First-principles data

* orthorhombic Mo3ReS8 (molybdenum rhenium sulfide) (Imm2, no. 44): GFN1-xTB (tight binding) (remark: doubtful: it relaxed to a cell whose proportions differ from the given one's by over 8%; without LO-TO splitting) maximum zone-center phonon frequency (no LO-TO splitting) 401 cm^-1